Calculated properties

Q: What does r²SCAN-D4//PBE0-D3(BJ) give for the gas-phase reaction AlCl2(OtBu) → AlCl(OtBu) + Cl (remark: not checked against measurements)?
A: The BDE at 298 K is 481.1 kJ mol⁻¹.

Q: What does ωB97M-V//PBE0-D3(BJ) give for the gas-phase reaction LaCl3(NHMe2) → LaCl3 + HNMe2 (remark: not checked against measurements)?
A: The BDE at 298 K is 135.4 kJ mol⁻¹, the ΔG (298 K, 1 bar) is 87 kJ mol⁻¹, the ΔG (500 K, 1 bar) is 52 kJ mol⁻¹ and the ΔG (700 K, 1 bar) is 18 kJ mol⁻¹.

Task: estimate the PBE0-D3(BJ) result for the gas-phase reaction AlCl2(NHEt) → AlCl2 + NHEt (remark: not checked against measurements).
Answer: BDE at 298 K 395.7 kJ mol⁻¹ and entropy of reaction at 298 K and 1 bar 174 J/(mol K)

Q: What does CCSD(T)//PBE0-D3(BJ) give for the gas-phase reaction ZnFCl → ZnF + Cl?
A: The BDE at 298 K is 430.0 kJ mol⁻¹.

Task: estimate the ωB97M(2)//PBE0-D3(BJ) result for the gas-phase reaction Ti(OH) → Ti + OH (remark: not checked against measurements; a ground state's spin is unsure).
Answer: BDE at 298 K 429.3 kJ mol⁻¹

Q: What does ωB97M-V//PBE0-D3(BJ) give for the gas-phase reaction LaCp2(SH) → LaCp2 + SH (remark: not checked against measurements)?
A: The BDE at 298 K is 405.0 kJ mol⁻¹, the ΔG (298 K, 1 bar) is 369 kJ mol⁻¹, the ΔG (500 K, 1 bar) is 342 kJ mol⁻¹ and the ΔG (700 K, 1 bar) is 316 kJ mol⁻¹.

Task: estimate the ωB97M(2)//PBE0-D3(BJ) result for the gas-phase reaction ZnMe(OMe) → Zn(OMe) + Me (remark: the same calculation in ωB97M-V missed its lab check).
Answer: BDE at 298 K 320.3 kJ mol⁻¹

Q: What does ωB97M-V//PBE0-D3(BJ) give for the gas-phase reaction InH2(NCO) → InH2 + NCO (remark: not checked against measurements)?
A: The BDE at 298 K is 395.2 kJ mol⁻¹, the ΔG (298 K, 1 bar) is 352 kJ mol⁻¹, the ΔG (500 K, 1 bar) is 322 kJ mol⁻¹ and the ΔG (700 K, 1 bar) is 292 kJ mol⁻¹.

Task: estimate the PBE0-D3(BJ) result for the gas-phase reaction Y(SiMe3)3 → Y(SiMe3)2 + SiMe3 (remark: not checked against measurements).
Answer: BDE at 298 K 210.8 kJ mol⁻¹ and entropy of reaction at 298 K and 1 bar 183 J/(mol K)

Q: What does ωB97M-V//PBE0-D3(BJ) give for the gas-phase reaction CuI → Cu + I?
A: The BDE at 298 K is 269.5 kJ mol⁻¹, the ΔG (298 K, 1 bar) is 242 kJ mol⁻¹, the ΔG (500 K, 1 bar) is 223 kJ mol⁻¹ and the ΔG (700 K, 1 bar) is 204 kJ mol⁻¹.

Q: What does ωB97M(2)//PBE0-D3(BJ) give for the gas-phase reaction TiCl3(hmds) → TiCl3 + hmds (hmds: bis(trimethylsilyl)amido) (remark: not checked against measurements)?
A: The BDE at 298 K is 380.3 kJ mol⁻¹.

Task: estimate the r²SCAN-D4//PBE0-D3(BJ) result for the gas-phase reaction Si(iPr)Cl3 → SiCl3 + iPr.
Answer: BDE at 298 K 327.3 kJ mol⁻¹

Task: estimate the CCSD(T)//PBE0-D3(BJ) result for the gas-phase reaction LaCp2(nPr) → LaCp2 + nPr (remark: not checked against measurements; a large T1 diagnostic).
Answer: BDE at 298 K 268.5 kJ mol⁻¹

Q: What does PBE0-D3(BJ) give for the gas-phase reaction TiPh(OMe)3 → Ti(OMe)3 + Ph (remark: not checked against measurements)?
A: The BDE at 298 K is 271.2 kJ mol⁻¹ and the entropy of reaction at 298 K and 1 bar is 202 J/(mol K).

Task: estimate the r²SCAN-D4//PBE0-D3(BJ) result for the gas-phase reaction MoO2Cl2(NH2Me) → MoO2Cl2 + MeNH2 (remark: this method missed its lab check).
Answer: BDE at 298 K 85.0 kJ mol⁻¹

Task: estimate the r²SCAN-D4//PBE0-D3(BJ) result for the gas-phase reaction Hf(vinyl)Cl3 → HfCl3 + vinyl (remark: not checked against measurements).
Answer: BDE at 298 K 335.6 kJ mol⁻¹

Task: estimate the ωB97M(2)//PBE0-D3(BJ) result for the gas-phase reaction AlI3 → AlI2 + I (remark: not checked against measurements).
Answer: BDE at 298 K 324.3 kJ mol⁻¹

Task: estimate the CCSD(T)//PBE0-D3(BJ) result for the gas-phase reaction BCl3(NHMe2) → BCl3 + HNMe2.
Answer: BDE at 298 K 138.7 kJ mol⁻¹

Q: What does CCSD(T)//PBE0-D3(BJ) give for the gas-phase reaction CoCp(CO)(OH2) → CoCp(CO) + H2O (remark: a ground state's spin is unsure; a large T1 diagnostic)?
A: The BDE at 298 K is 26.4 kJ mol⁻¹.

Q: What does ωB97M-V//PBE0-D3(BJ) give for the gas-phase reaction Zr(NH2)(NMe2)3 → Zr(NH2)(NMe2)2 + NMe2 (remark: not checked against measurements)?
A: The BDE at 298 K is 363.0 kJ mol⁻¹, the ΔG (298 K, 1 bar) is 311 kJ mol⁻¹, the ΔG (500 K, 1 bar) is 274 kJ mol⁻¹ and the ΔG (700 K, 1 bar) is 239 kJ mol⁻¹.

Q: What does CCSD(T)//PBE0-D3(BJ) give for the gas-phase reaction AlCl2 → AlCl + Cl (remark: not checked against measurements)?
A: The BDE at 298 K is 285.0 kJ mol⁻¹.

Task: estimate the PBE0-D3(BJ) result for the gas-phase reaction GeCl2(NMe2)2 → GeCl(NMe2)2 + Cl.
Answer: BDE at 298 K 387.8 kJ mol⁻¹ and entropy of reaction at 298 K and 1 bar 148 J/(mol K)

Q: What does PBE0-D3(BJ) give for the gas-phase reaction BiCl2(OEt) → BiCl2 + OEt (remark: not checked against measurements)?
A: The BDE at 298 K is 238.8 kJ mol⁻¹ and the entropy of reaction at 298 K and 1 bar is 185 J/(mol K).

Q: What does r²SCAN-D4//PBE0-D3(BJ) give for the gas-phase reaction NbCl5(SMe2) → NbCl5 + Me2S (remark: not checked against measurements)?
A: The BDE at 298 K is 80.6 kJ mol⁻¹.

Task: estimate the ωB97M(2)//PBE0-D3(BJ) result for the gas-phase reaction Mg(SH)2 → Mg(SH) + SH (remark: not checked against measurements).
Answer: BDE at 298 K 338.7 kJ mol⁻¹

Task: estimate the ωB97M-V//PBE0-D3(BJ) result for the gas-phase reaction BCl2(OiPr) → BCl2 + OiPr (remark: not checked against measurements).
Answer: BDE at 298 K 579.8 kJ mol⁻¹, ΔG (298 K, 1 bar) 525 kJ mol⁻¹, ΔG (500 K, 1 bar) 487 kJ mol⁻¹ and ΔG (700 K, 1 bar) 449 kJ mol⁻¹

Task: estimate the ωB97M-V//PBE0-D3(BJ) result for the gas-phase reaction TaCl4(OSiH3) → TaCl3(OSiH3) + Cl.
Answer: BDE at 298 K 366.8 kJ mol⁻¹, ΔG (298 K, 1 bar) 323 kJ mol⁻¹, ΔG (500 K, 1 bar) 293 kJ mol⁻¹ and ΔG (700 K, 1 bar) 264 kJ mol⁻¹

Task: estimate the ωB97M-V//PBE0-D3(BJ) result for the gas-phase reaction SiCl(OiPr)3 → Si(OiPr)3 + Cl.
Answer: BDE at 298 K 517.3 kJ mol⁻¹, ΔG (298 K, 1 bar) 473 kJ mol⁻¹, ΔG (500 K, 1 bar) 442 kJ mol⁻¹ and ΔG (700 K, 1 bar) 411 kJ mol⁻¹

Task: estimate the PBE0-D3(BJ) result for the gas-phase reaction HfCp2(OH)2 → HfCp2(OH) + OH (remark: not checked against measurements).
Answer: BDE at 298 K 451.1 kJ mol⁻¹ and entropy of reaction at 298 K and 1 bar 174 J/(mol K)

Task: estimate the PBE0-D3(BJ) result for the gas-phase reaction Sn(tBu)4 → Sn(tBu)3 + tBu.
Answer: BDE at 298 K 223.5 kJ mol⁻¹ and entropy of reaction at 298 K and 1 bar 236 J/(mol K)

Q: What does r²SCAN-D4//PBE0-D3(BJ) give for the gas-phase reaction Se(NHMe)2 → Se(NHMe) + NHMe (remark: not checked against measurements)?
A: The BDE at 298 K is 187.5 kJ mol⁻¹.

Q: What does r²SCAN-D4//PBE0-D3(BJ) give for the gas-phase reaction Te(iPr)2 → Te(iPr) + iPr?
A: The BDE at 298 K is 182.7 kJ mol⁻¹.